First-principles data

DFT-r2SCAN run on magnesium cadmium mercury telluride MgCd2Hg4Te7 (P1) finished: lattice constant a = 4.643 angstrom, b = 10.34 angstrom, c-axis lattice parameter = 11.35 angstrom
DFT-r2SCAN run on Sc5ZrP6 (C2/m) finished: lattice constant a = 6.501 angstrom, b = 11.26 angstrom, c-axis lattice parameter = 6.501 angstrom